Computed values

## Au2P3TeI2 (space group Pm)
DFT (PBE) results
avg. distance from Te to its 3 NNs: 2.651 Å
avg. distance from P to its 3 NNs: 2.379 Å

## ordered W0.25Mo0.75Te2 (space group Pm)
PBE+D3(BJ) results
avg. distance from Te to its 3 NNs: 2.751 Å

## VMo3Te2S6 (space group Pm)
r2SCAN+D3(BJ) results
avg. distance from Te to its 3 NNs: 2.816 Å
avg. distance from S to its 3 NNs: 2.392 Å

## ordered PdTe0.25Se0.25S1.5 (space group P1)
DFT (PBEsol) results
avg. distance from Te to its 3 NNs: 2.514 Å